[r²SCAN-D4/SMD//B3LYP-D4 with no outer waters] ligand-exchange reaction [Cu(NH3)(H2O)2]⁺ + NH3 → [Cu(NH3)2]⁺ + 2 H2O in aqueous solution (remark: the same calculation in ωB97M-V/SMD missed its lab check; the method's mean absolute error on like measurements is 8.8 log units): log K for binding at 25 °C = 8.7
[DLPNO-CCSD(T)/CBS//B3LYP-D4 plus ωB97M-V/SMD solvation with no outer waters] aqueous ligand substitution [GeCl5(H2O)]⁻ + Cl⁻ → [GeCl6]²⁻ + H2O (remark: the same calculation in ωB97M-V/SMD missed its lab check; the method's mean absolute error on like measurements is 9.5 log units): log K for binding at 25 °C = 2.8
[ωB97M-V/SMD//B3LYP-D4 with 12 explicit outer waters plus a DLPNO-CCSD(T) correction found without them] replacement of H2O in [PbF2(H2O)] by F⁻ to form [PbF3]⁻ in aqueous solution (remark: the same calculation in ωB97M-V/SMD missed its lab check; the method's mean absolute error on like measurements is 2.3 log units): log K for binding at 25 °C = 1.8
[r²SCAN-D4/SMD//B3LYP-D4 with 12 explicit outer waters] [Ru(H2O)6]^3+ + CN^- <=> [Ru(CN)(H2O)5]^2+ + H2O (aqueous), ligand, in any protonation state: cyanide (remark: the same calculation in ωB97M-V/SMD missed its lab check; the method's mean absolute error on like measurements is 1.9 log units): log K for binding at 25 °C = 28.1
[LC-ωPBE-D3(BJ)/SMD//B3LYP-D4 with no outer waters] displacement of H2O from [Cr(NH3)5(H2O)]³⁺ by NH3 to form [Cr(NH3)6]³⁺ in aqueous solution (remark: the same calculation in ωB97M-V/SMD missed its lab check; the method's mean absolute error on like measurements is 8.8 log units): log K for binding at 25 °C = 5.8
[PBE0-D3(BJ)/SMD//B3LYP-D4 with 12 explicit outer waters] [Co(H2O)6]²⁺ + N2H4 ⇌ [Co(N2H4)(H2O)5]²⁺ + H2O in water, ligand, in any protonation state: hydrazine (remark: the same calculation in ωB97M-V/SMD missed its lab check; the method's mean absolute error on like measurements is 2.2 log units): log K for binding at 25 °C = 3.4
[PBE0-D3(BJ)/SMD//B3LYP-D4 with no outer waters] [Ru(H2O)6]^3+ + C4H5NO4^2- = [Ru(C4H5NO4)(H2O)3]^+ + 3 H2O (aqueous), ligand, in any protonation state: L-aspartate (remark: the same calculation in ωB97M-V/SMD missed its lab check; the method's mean absolute error on like measurements is 8.8 log units): log K for binding at 25 °C = 45.0
[PBE0-D3(BJ)/SMD//B3LYP-D4 with no outer waters] aqueous-phase conversion of [Ru(H2O)6]³⁺ to [Ru(C2H8N2)(H2O)4]³⁺ by uptake of neutral C2H8N2 and loss of 2 H2O, ligand, in any protonation state: ethylenediamine (remark: the same calculation in ωB97M-V/SMD missed its lab check; the method's mean absolute error on like measurements is 8.8 log units): log K for binding at 25 °C = 30.8
[PBE0-D3(BJ)/SMD//B3LYP-D4 with 12 explicit outer waters] [Fe(NH3)(H2O)5]²⁺ + NH3 ⇌ [Fe(NH3)2(H2O)4]²⁺ + H2O in water (remark: the same calculation in ωB97M-V/SMD missed its lab check; the method's mean absolute error on like measurements is 2.2 log units): log K for binding at 25 °C = 2.3
[ωB97M-V/SMD//B3LYP-D4 with no outer waters] [Hg(H2O)6]²⁺ + NH2OH ⇌ [Hg(NH2OH)(H2O)5]²⁺ + H2O in water, ligand, in any protonation state: hydroxylamine (remark: this method missed its lab check; the method's mean absolute error on like measurements is 8.1 log units): log K for binding at 25 °C = 5.5, standard reaction Gibbs energy at 25 °C = -31.3 kJ mol⁻¹
[r²SCAN-D4/SMD//B3LYP-D4 with no outer waters] the aqueous equilibrium [Fe(H2O)6]³⁺ + CH5N ⇌ [Fe(CH5N)(H2O)5]³⁺ + H2O, ligand, in any protonation state: methylamine (remark: the same calculation in ωB97M-V/SMD missed its lab check; the method's mean absolute error on like measurements is 8.8 log units): log K for binding at 25 °C = 6.7
[r²SCAN-D4/SMD//B3LYP-D4 with 12 explicit outer waters] replacement of H2O in [TiCl4(H2O)2] by Cl⁻ to form [TiCl5(H2O)]⁻ in aqueous solution (remark: the same calculation in ωB97M-V/SMD missed its lab check; the method's mean absolute error on like measurements is 1.9 log units): log K for binding at 25 °C = -5.2
[ωB97M-V/C-PCM//B3LYP-D4 with no outer waters] [Ga(H2O)6]^3+ + C4H2O4^2- = [Ga(C4H2O4)(H2O)4]^+ + 2 H2O (aqueous), ligand, in any protonation state: maleate (remark: the same calculation in ωB97M-V/SMD missed its lab check): log K for binding at 25 °C = 35.2
[PBE0-D3(BJ)/SMD//B3LYP-D4 with no outer waters] [Sr(H2O)9]²⁺ + C3H2O4²⁻ = [Sr(C3H2O4)(H2O)6] + 3 H2O (aqueous), ligand, in any protonation state: malonate (remark: the same calculation in ωB97M-V/SMD missed its lab check; the method's mean absolute error on like measurements is 8.8 log units): log K for binding at 25 °C = 7.1
[PBE0-D3(BJ)/SMD//B3LYP-D4 with no outer waters] the aqueous equilibrium [Cu(H2O)4]⁺ + C2H3O2⁻ ⇌ [Cu(C2H3O2)(H2O)] + 3 H2O, ligand, in any protonation state: acetate (remark: the same calculation in ωB97M-V/SMD missed its lab check; the method's mean absolute error on like measurements is 8.8 log units): log K for binding at 25 °C = 8.2
[ωB97M-V/SMD//B3LYP-D4 with 12 explicit outer waters plus a DLPNO-CCSD(T) correction found without them] aqueous ligand substitution [PtCl3(H2O)]⁻ + Cl⁻ → [PtCl4]²⁻ + H2O (remark: the same calculation in ωB97M-V/SMD missed its lab check; the method's mean absolute error on like measurements is 2.3 log units): log K for binding at 25 °C = 0.2
[ωB97M-V/SMD//B3LYP-D4 with 12 explicit outer waters plus a DLPNO-CCSD(T) correction found without them] [Pt(H2O)4]²⁺ + C2H3N3 ⇌ [Pt(C2H3N3)(H2O)3]²⁺ + H2O in water, ligand, in any protonation state: 1,2,4-triazole (remark: the same calculation in ωB97M-V/SMD missed its lab check; the method's mean absolute error on like measurements is 2.3 log units): log K for binding at 25 °C = 11.6
[PBE0-D3(BJ)/SMD//B3LYP-D4 with no outer waters] [In(H2O)6]^3+ + H3SiO4^- <=> [In(H3SiO4)(H2O)5]^2+ + H2O (aqueous), ligand, in any protonation state: silicate (remark: the same calculation in ωB97M-V/SMD missed its lab check; the method's mean absolute error on like measurements is 8.8 log units): log K for binding at 25 °C = 18.0
[LC-ωPBE-D3(BJ)/SMD//B3LYP-D4 with no outer waters] complexation equilibrium [Ag(H2O)5]⁺ + C2H2N3⁻ ⇄ [Ag(C2H2N3)(H2O)] + 4 H2O in water, ligand, in any protonation state: 1,2,4-triazole (remark: the same calculation in ωB97M-V/SMD missed its lab check; the method's mean absolute error on like measurements is 8.8 log units; a structure keeps a stray imaginary mode): log K for binding at 25 °C = 13.8
[r²SCAN-D4/SMD//B3LYP-D4 with no outer waters] reaction [Sc(H2O)7]³⁺ + H2PO4⁻ ⇌ [Sc(H2PO4)(H2O)5]²⁺ + 2 H2O in aqueous solution, ligand, in any protonation state: phosphate (remark: the same calculation in ωB97M-V/SMD missed its lab check; the method's mean absolute error on like measurements is 8.8 log units): log K for binding at 25 °C = 11.3
[PBE0-D3(BJ)/SMD//B3LYP-D4 with no outer waters] complexation equilibrium [Zn(H3SiO4)(H2O)5]⁺ + H3SiO4⁻ ⇄ [Zn(H3SiO4)2(H2O)3] + 2 H2O in water, ligand, in any protonation state: silicate (remark: the same calculation in ωB97M-V/SMD missed its lab check; the method's mean absolute error on like measurements is 8.8 log units): log K for binding at 25 °C = 9.8
[r²SCAN-D4/SMD//B3LYP-D4 with 12 explicit outer waters] [Fe(H2O)6]^3+ + C4H4O6^2- = [Fe(C4H4O6)(H2O)4]^+ + 2 H2O (aqueous), ligand, in any protonation state: L-tartrate (remark: the same calculation in ωB97M-V/SMD missed its lab check; the method's mean absolute error on like measurements is 1.9 log units): log K for binding at 25 °C = 10.3
[LC-ωPBE-D3(BJ)/SMD//B3LYP-D4 with no outer waters] the aqueous equilibrium [SnF2(H2O)4]²⁺ + F⁻ ⇌ [SnF3(H2O)3]⁺ + H2O (remark: the same calculation in ωB97M-V/SMD missed its lab check; the method's mean absolute error on like measurements is 8.8 log units): log K for binding at 25 °C = 27.1
[r²SCAN-D4/SMD//B3LYP-D4 with 12 explicit outer waters] [Fe(NH3)5(H2O)]²⁺ + NH3 ⇌ [Fe(NH3)6]²⁺ + H2O in water (remark: the same calculation in ωB97M-V/SMD missed its lab check; the method's mean absolute error on like measurements is 1.9 log units): log K for binding at 25 °C = 2.9